DFT results

Calculations on PdZr3 in No. 223 with r2SCAN yield a cell volume per atom of 20 Å³ per atom.

Calculations on Cd2GeSe4 in No. 40 with r2SCAN yield an E_form of -0.5 eV per atom.